Simulation summary

rhombohedral YZnAsS (R-3m, #166) | DFT (r2SCAN) | mean Bader charge (Y) 1.98 e | mean Bader charge (Zn) 0.60 e | mean Bader charge (As) -1.26 e | mean Bader charge (S) -1.32 e
orthorhombic W₃Ru₃Pt₂ (Pmmm, #47) | DFT (r2SCAN) | resistivity times mean free path along worst axis 14.0 ×10⁻¹⁶ Ω m²
monoclinic CsRb₃Na₂I₆ (C2/m, #12) | r2SCAN+rVV10 | calculated band gap 4.18 eV
Li2CrHfS4 (P2/m) | DFT (r2SCAN) | plasma frequency 1.36 eV | rms Fermi velocity 2.11 ×10⁵ m/s | resistivity times mean free path 68.2 ×10⁻¹⁶ Ω m² | lowest plasma frequency 0.86 eV | highest plasma frequency 1.85 eV | resistivity times mean free path along best axis 49.2 ×10⁻¹⁶ Ω m²